Simulation summary

Q: What does PBEsol give for a sheet of tungsten telluride?
A: The conduction band minimum below the vacuum level is 3.55 eV.